Simulation summary

Q: What does rev-vdW-DF2 give for Ni(Me-amd) adsorbed on Al/Ni-terminated NiAl(110) precovered with 4.9 CN per nm² (1.64 nm² cell, Me-amd: N,N'-dimethylacetamidinate)?
A: The shortest bond from adsorbate Ni to surface Al is 2.31 Å, the shortest bond from adsorbate Ni to surface Ni is 2.68 Å, the shortest bond from adsorbate N to surface Ni is 2.04 Å, the shortest bond from adsorbate N to surface Al is 2.07 Å, the longest Ni-N bond length within the adsorbate is 2.20 Å and the longest C-N bond length within the adsorbate is 1.47 Å.